With r²SCAN+rVV10, we obtain for AgCuIn$_2$Te$_2$Se$_2$ in C2 an energy separation between the two highest valence bands of 0.01 eV. With r²SCAN+rVV10, we obtain for Cs$_3$K$_2$CuSb$_2$ in R-3m an energy separation between the two highest valence bands of 0.00 eV. With r²SCAN, we obtain for AcCuSbH in P3m1 an energy separation between the two highest valence bands of 0.00 eV. With r²SCAN+rVV10, we obtain for C$_{12}$H$_6$O$_4$·2H$_2$O in P-1 an energy separation between the two highest valence bands of 0.11 eV. Calculations on PrNHCl in P6$_3$mc with r²SCAN yield an energy separation between the two highest valence bands of 0.00 eV. With r²SCAN+rVV10, we obtain for Tl$_2$B$_2$S$_5$ in Cmcm an energy separation between the two highest valence bands of 0.02 eV. With r²SCAN+U+rVV10, we obtain for Rb$_2$NiCl$_6$ in Fm-3m an energy separation between the two highest valence bands of 0.00 eV. With r²SCAN+rVV10, we obtain for C6H2BrF3 in Pc an energy separation between the two highest valence bands of 0.00 eV.